Q: What does DFT-PBEsol give for a Sc-for-Hf substitution (site 1 of 2) in ordered Hf₀.₇₅Zr₀.₂₅O₂ (Pmm2, no. 25) (1 out of 6) (remark: doubtful)?
A: The substitution energy E_sub is 2.72 eV.

Q: What does MACE-MPA-0+D3(BJ) (machine-learned potential) give for a Sb-for-Te substitution (site 1 of 4) in BrMoTe₄ (P1̄, no. 2) (1 out of 16) (remark: doubtful: it relaxed to a cell whose proportions differ from the given one's by over 8%)?
A: The substitution energy E_sub is 0.30 eV.